r²SCAN gives Ba₇Ru₂O₁₂ [P2₁, #4] a mean atomic volume of 18 Å³/atom. anisotropic Eliashberg theory in r2SCAN predicts that Sc₂WOs₃ [P6₃/mmc, #194] has a superconducting transition temperature from anisotropic Eliashberg theory with the r2SCAN functional of 7.3 K. the Bethe-Salpeter equation for an X-ray absorption spectrum (on r2SCAN's bands) gives SiSF₈ [R3m, #160] a BSE absorption cross-section at the first S K-edge peak of 1.49 Mb. r²SCAN predicts that CoNiSi₄ [I4₁/amd, #141] has a shear modulus G of 89 GPa and a Young's modulus (Y) of 232 GPa.